{"formula": "β-Si3N4(0001) with 6.0 OH and 6.0 NH per nm²", "case": "ordered monolayer of the silanetriol C12H12O3Si (O-H* + R-Si(OH)3 → O-Si(OH)2R* + H2O, R = biphenyl-4-yl), 2 molecules per nm², 1 per cell", "xc": "BEEF-vdW on rev-vdW-DF2 geometries", "remark": "this kind of calculation missed its lab check; such changes were mostly too negative; the silanes aren't cross-linked", "work function shift ΔΦ on coating (vacuum-level step, excluding band bending) [eV]": -1.52}
{"formula": "amorphous form of AlF₃", "case": "reaction AlI2* + F* → Al vacancy + AlFI2(g) at a top Al atom (originally bonded to 5 F), surface area of 1.39 nm² per cell", "xc": "HSE06-D3(BJ)//r²SCAN+rVV10", "remark": "not checked against measurements; one site of one small amorphous model", "desorption energy of the volatile etch product [eV]": 3.62}
{"formula": "Co₃ZrB₂", "sg": "P6/mmm", "xc": "hybrid DFT (HSE06)", "remark": "not checked against measurements; the lattice has imaginary phonons at 295 K in one or more functionals; this method has a lower state, which isn't used", "G/A (ballistic) across (0001) [×10¹⁵ S/m²]": 0.907, "G/A (ballistic) across (10-10) [×10¹⁵ S/m²]": 0.320, "G/A (ballistic) across (11-20) [×10¹⁵ S/m²]": 0.318, "G/A (ballistic) across (10-11) [×10¹⁵ S/m²]": 0.782, "ballistic conductance per area, mean over all planes [×10¹⁵ S/m²]": 0.581}
{"formula": "α-quartz SiO2", "sg": "P3221", "case": "P on Si's site next to P on Si's site, charge +1, spin 1/2, about C1 symmetry, nucleus: P with 4 O at 1.50 to 1.55 Å, part of the defect, 3.19 Å from the atom with the most spin", "xc": "r²SCAN on HSE06 geometries", "remark": "this charge is never the stable one; the isotropic part lacks core polarization", "A_iso(³¹P) [MHz]": 36.8, "dipolar ³¹P hyperfine coupling T (A∥ = A_iso + 2T) [MHz]": 8.12}
{"formula": "P21/c monoclinic phase of HfO₂ with Cd dopants at 6.25% of cation sites and charge-neutralizing O vacancies at 3.12% of sites", "case": "no applied stress, one SQS realization with cell contents Hf₃₀Cd₂O₆₂", "xc": "DFT (r2SCAN)", "tr(ε^S)/3 (static, relative)": 17.4, "minimum principal static dielectric constant (clamped, constant strain)": 14.9, "intermediate principal clamped static permittivity ε^S": 18.1, "highest principal static relative permittivity at constant strain": 19.2}
{"formula": "reaction Ru(EtCp)2* + H* → Ru(EtCp)* + EtCpH* on Ru(0001) precovered with 10.1 H per nm²", "case": "1.59 nm² cell, EtCpH: 1-ethylcyclopentadiene", "xc": "harmonic transition-state theory on RPBE//rev-vdW-DF2", "remark": "the search may have missed a lower arrangement of the layer; the path may rise further; only an estimate, as no saddle converged; may be too fast, as any rise to the separated fragments isn't counted", "lg(kf/s⁻¹) at 200 °C, site-normalised, unit coverages": -0.1, "lg(kf/s⁻¹) at 300 °C, site-normalised, unit coverages": 2.1, "lg(kf/s⁻¹) at 400 °C, site-normalised, unit coverages": 3.7}
{"formula": "gas-phase dissociation AlMe2(Me-amd) → AlMe2 + Me-amd", "case": "Me-amd: N,N'-dimethylacetamidinato", "xc": "B2GP-PLYP-D3(BJ)//ωB97X-D3(BJ)", "remark": "not checked against measurements", "energy required to break the bond at T = 0 K [eV]": 5.24}
{"formula": "bare Cu(111)", "case": "reaction C4H4N* + H2O → pyrrole + OH* at a full inhibitor layer of pyrrole (bound by pyrrole → C4H4N* + ½ H2; 4.0 per nm²), 1.48 nm² cell", "xc": "RPBE//r²SCAN+rVV10", "remark": "r2SCAN+rVV10 missed its lab check on layers' densities and losses; other bonds change too", "reaction energy from the separated reactants to the separated products [eV]": -0.41, "product desorption energy [eV]": -0.68}
{"formula": "an O vacancy near the interface of amorphous SiO2 on amorphous InGaZnO4 (model 2)", "case": "1.8 Å into the amorphous SiO2 from interface 1, total charge 0, reaction: Si-Si + HF → Si-F + H-Si", "xc": "hybrid DFT (HSE06)", "remark": "one path at one site in one model; may include a change elsewhere in the stack; the reactants have a lower arrangement; not checked against measurements", "Ea (forward) [eV]": 1.05, "total-energy change from initial to final state [eV]": -2.74}
{"formula": "clean wurtzite ZnO(10-10) surface", "case": "ligand transfer O* + Hhfac → O-H* + hfac*, which hands hfac to a top Zn atom (originally bonded to 3 O), surface area of 1.34 nm² per cell", "xc": "RPBE//r²SCAN+rVV10", "remark": "not checked against measurements", "adsorption energy E_ads prior to reaction, with negative values for exothermic adsorption [eV]": 0.48, "reaction energy referenced to the separated reactants [eV]": -1.05, "reaction energy (from the separated reactants to the product, in the surface's lowest form found) [eV]": -1.02}
{"formula": "CHBr + H⁻ channel of DEA to gaseous CH₂Br", "xc": "B2GP-PLYP-D3(BJ)//ωB97X-D3(BJ)", "remark": "not checked against measurements; a ground state's spin is unsure", "thermodynamic threshold energy at 0 K [eV]": 3.90}
{"formula": "gas-phase reaction SbMe2(OMe) → SbMe2 + OMe", "xc": "a collision-limit estimate on ωB97M(2)//PBE0-D3(BJ)", "remark": "not checked against measurements", "log10 of the upper limit to the high-pressure-limit rate constant (s⁻¹) at 200 °C": -14.5, "log10 of the upper limit to the high-pressure-limit rate constant (s⁻¹) at 300 °C": -8.8, "log10 of the upper limit to the high-pressure-limit rate constant (s⁻¹) at 400 °C": -4.8}
{"formula": "non-crystalline In–Ga–Zn oxide with [In]:[Ga]:[Zn] = 2:3:1", "case": "O atom (bonded to 1 In and 2 Ga at 1.84 to 2.22 Å), pristine, quenched model 2", "xc": "r²SCAN with semicore states", "remark": "such values missed their lab check; a learned potential made the glass", "oxygen-17 quadrupolar coupling C_Q [MHz]": 5.58}
{"formula": "the gas-phase dissociative ionization e⁻ + Co(C2H4)2 → Co(C2H4) + C2H4⁺ + 2 e⁻", "xc": "r²SCAN-D4//ωB97X-D3(BJ)", "remark": "not checked against measurements; a ground state's spin is unsure", "thermodynamic threshold energy at 0 K [eV]": 12.25}
{"formula": "NH3 adsorbed on bare Pd(111)", "case": "coverage 0.95 per nm², intact", "xc": "r²SCAN+rVV10", "surface deformation energy [eV]": 0.02, "adsorbate distortion energy [eV]": 0.01, "E_int between the deformed adsorbate and surface [eV]": -1.13, "adsorption energy contribution from nonlocal vdW correlation [eV]": -0.18, "change in zero-point energy upon adsorption [eV]": 0.10, "maximum adsorbate vibrational wavenumber (harmonic approximation) [cm⁻¹]": 3564}
{"formula": "freestanding HfO₂ membrane with (101) faces and 5 cation layers, derived from the monoclinic P21/c polymorph", "case": "zero adsorbate coverage", "xc": "r²SCAN+rVV10", "remark": "not checked against measurements; the k-mesh can miss a band edge", "EA (bulk band edge, higher-vacuum-level surface) [eV]": 2.85, "electron affinity (EA) based on the bulk conduction band edge, on the side where the vacuum level is lower [eV]": 2.13}
{"formula": "bare Mo(110)", "case": "reaction triazole → C2H3N3* (with its ring open; triazole = 1,2,4-triazole), 1.12 nm² cell", "xc": "rev-vdW-DF2//r²SCAN+rVV10", "remark": "not checked against measurements", "reaction energy to the adsorbed products relative to the separated reactants (annealed surface) [eV]": -4.10}
{"formula": "AlNi", "sg": "Pm-3m", "case": "vacancy-mediated migration of manganese, occupying the Al lattice site, associated with a missing Al atom", "xc": "optB86b-vdW on r²SCAN geometries", "remark": "not checked against measurements", "binding energy of the solute–vacancy pair (positive values mean binding) [eV]": -0.01}
{"formula": "the gas-phase dissociation AlCl2(OSiH3)⁺ → AlCl(OSiH3)⁺ + Cl", "xc": "ωB97M-V//ωB97X-D3(BJ)", "remark": "not checked against measurements", "fragmentation energy at 0 K [eV]": 1.73}
{"formula": "theta-Al2O3", "sg": "C2/m", "case": "Cl migration by the interstitial mechanism, path: the lowest for long-range travel along one line, charge -1", "xc": "DFT (PBEsol)", "remark": "not checked against measurements", "lowest principal value of the migration dipole tensor, P_saddle − ⟨P_ground⟩ with the ground state averaged over its orientations (positive when it dilates the lattice) [eV]": -15.2, "middle eigenvalue of ΔP = P_saddle − ⟨P_ground state⟩, with ⟨ ⟩ the average over orientations (positive for lattice expansion) [eV]": -2.0, "largest principal value of the saddle-point elastic dipole tensor relative to the orientationally averaged ground-state dipole tensor (positive for lattice expansion) [eV]": 15.3}
{"formula": "amorphous InGaZnO₄ with a low mass density of 5.24 g cm⁻³", "case": "O atom (bonded to 3 In and 1 Zn; 3.51 Å from the defect) at an O vacancy holding one H (charge -1; as H on metal; the missing O was bonded to 2 In and 1 Ga; nearest metals In at 1.6 Å, In at 2.0 Å, In at 2.9 Å, In at 3.5 Å and Ga at 3.5 Å)", "xc": "DFT (r2SCAN)", "remark": "not checked against measurements; a learned potential made the glass; metals trap two of the electrons, and in HSE06 such forms are almost never as stable as charge +1; without the cell's charged background, about 0.2 eV higher per unit of positive charge; with the core hole its sign may differ", "initial-state O 1s core-level binding energy shift relative to the O average in the defect-free film [eV]": 0.01, "ΔEB(O 1s, initial state) with respect to the same site in the defect-free cell [eV]": -0.45}
{"formula": "hexagonal GaN", "case": "pair made of a missing gallium atom and a substitutional fluorine impurity at the nitrogen site, charge +1, spin 1, about Cs symmetry, nucleus: Ga with 4 N at 1.93 to 1.95 Å, 1.93 Å from the atom with the most spin, mean of 2 alike", "xc": "hybrid DFT (HSE06)", "remark": "the ground state is unsure; the isotropic part lacks core polarization", "gallium-69 hyperfine parameter along the principal axis of weakest coupling [MHz]": -50.0, "middle principal value of A(⁶⁹Ga) by magnitude [MHz]": -50.9, "⁶⁹Ga A-tensor eigenvalue of largest magnitude [MHz]": -51.4}
{"formula": "isolated Xe⁰–Cs⁰ atom pair", "case": "energies in the center-of-mass system, classical scattering by the repulsive branch of the lowest state identified", "xc": "scalar-relativistic ωB97M-V", "remark": "not checked against measurements", "momentum-transfer cross section at 100 eV [Å²]": 7.19, "momentum-transfer cross section at 300 eV [Å²]": 4.21, "momentum-transfer cross section at 1000 eV [Å²]": 2.23, "momentum-transfer cross section at 3000 eV [Å²]": 1.16}
{"formula": "H-terminated Si(001)-(2×1)", "case": "reaction GeCl2(g) + H* → GeHCl2* (insertion in a surface bond) at a surface Si atom, in-plane supercell area of 2.36 nm²", "xc": "transition-state theory on HSE06-D3(BJ)//r²SCAN+rVV10 with a CCSD(T) cluster correction", "remark": "not checked against measurements", "log10 of the reaction rate per free site (s⁻¹) from the gas phase at 1 Torr and 400 °C": -3.9, "log10 of the reaction rate per free site (s⁻¹) from the gas phase at 1 Torr and 600 °C": -2.6, "log10 of the reaction rate per free site (s⁻¹) from the gas phase at 1 Torr and 800 °C": -1.8, "log10 of the reaction rate per free site (s⁻¹) from the gas phase at 1 Torr and 1000 °C": -1.2, "base-10 logarithm of the forward reaction rate constant (s⁻¹) from the adsorbed complex at 400 °C": 3.5, "base-10 logarithm of the forward reaction rate constant (s⁻¹) from the adsorbed complex at 600 °C": 5.6}
{"formula": "gaseous GaMe2(CF3)", "case": "name: dimethyl(trifluoromethyl)gallium", "xc": "ωB97M-V//ωB97X-D3(BJ)", "positive-ion energy change on relaxing from the neutral's geometry [eV]": -1.38}
{"formula": "gaseous GaMe2(NH3)", "case": "name: amminedimethylgallium", "xc": "ωB97M-V//ωB97X-D3(BJ)", "contribution of gallium 4p atomic orbitals to the molecular orbital holding the excess electron in the dissociated anion [%]": 36, "contribution of gallium 4s atomic orbitals to the molecular orbital holding the excess electron in the dissociated anion [%]": 30, "contribution of carbon 2p atomic orbitals to the molecular orbital holding the excess electron in the dissociated anion [%]": 16, "contribution of hydrogen 1s atomic orbitals to the molecular orbital holding the excess electron in the dissociated anion [%]": 6, "contribution of carbon 2s atomic orbitals to the molecular orbital holding the excess electron in the dissociated anion [%]": 4, "fraction of the fragmented anion's excess-electron orbital lying outside the occupied free-atom shells [%]": 6}
{"formula": "non-crystalline In–Ga–Zn oxide with [In]:[Ga]:[Zn] = 1:4:1", "case": "O atom (neighbours Ga at 1.85 Å (which has 3 O), In at 2.14 Å (5 O), In at 2.19 Å (6 O); 3.09 Å from the defect) at an O vacancy (charge +1; the missing O was bonded to 3 Ga; nearest metals Ga at 1.6 Å, Ga at 1.8 Å, Ga at 2.4 Å, Ga at 3.6 Å and Ga at 3.7 Å)", "xc": "HSE06 on r²SCAN geometries", "remark": "not checked against measurements; a learned potential made the glass; this form is never the stable one in HSE06", "isotropic ¹⁷O hyperfine constant a_iso [MHz]": -43.0, "smallest-magnitude principal value of the ¹⁷O hyperfine tensor [MHz]": -31.4, "oxygen-17 principal hyperfine parameter A of intermediate magnitude [MHz]": -31.7, "principal ¹⁷O hyperfine coupling constant of largest magnitude [MHz]": -65.8}
{"formula": "gas-phase reaction Zn(NEt2)2 + H2O → Zn(NEt2)(OH) + HNEt2", "xc": "transition-state theory on r²SCAN-D4//PBE0-D3(BJ)", "remark": "not checked against measurements; the saddle lies below the separated products; the reactants first form a complex; the barrier from the reactants' complex may be much higher", "decadic logarithm of the rate per molecule (s⁻¹) at T = 200 °C with 100 Pa of the co-reactant": 5.6, "decadic logarithm of the rate per molecule (s⁻¹) at T = 300 °C with 100 Pa of the co-reactant": 5.1, "decadic logarithm of the rate per molecule (s⁻¹) at T = 400 °C with 100 Pa of the co-reactant": 4.8}
{"formula": "ZrO₂ in the tetragonal P42/nmc structure with Y replacing 6.25% of the cations, charge-balanced by vacancies on 1.56% of the O sites", "case": "in-plane cell vectors of the polar phase's (111) plane scaled by +3% biaxial strain, own orientation of lowest energy, one special quasi-random Zr₃₀Y₂O₆₃ cell", "xc": "DFT (r2SCAN)", "remark": "the same calculation in r2SCAN+rVV10 missed its lab check; the tetragonal cell is distorted, and is tetragonal only on average", "relative phase energy with the monoclinic film taken as zero [meV per formula unit]": 18.1}
{"formula": "gas-phase dissociative ionization e⁻ + NEt → C2H5 + N⁺ + 2 e⁻", "case": "parent molecule: ethylnitrene", "xc": "ωB97M-V//ωB97X-D3(BJ)", "remark": "not checked against measurements", "thermodynamic threshold energy at 0 K [eV]": 17.71}
{"formula": "TaC", "sg": "Fm-3m", "case": "Au on Ta's site", "xc": "RPBE on r²SCAN geometries", "remark": "not checked against measurements", "solution energy of Au relative to bulk Au and bulk Ta [eV]": 6.66}
{"formula": "LaNi9Si2", "sg": "I41/amd", "case": "r2SCAN structure", "xc": "DFT (r2SCAN)", "product of bulk resistivity and electron mean free path for current along a, with constant mean free path [×10⁻¹⁶ Ω m²]": 27.5, "ρ₀λ product along c (constant mean free path approximation) [×10⁻¹⁶ Ω m²]": 11.9, "product of bulk resistivity and electron mean free path ρ0λ (constant λ, conductivity averaged over directions) [×10⁻¹⁶ Ω m²]": 19.1}